DFT results

Crystal	Method	Remark	Energy of formation from Ir(s), HF(g), PH3(g) and H2(g) [eV]
Ir(PF3)(ads) on IrAl(110) with Al/Ir termination	rev-vdW-DF2	this method missed its lab check	-1.72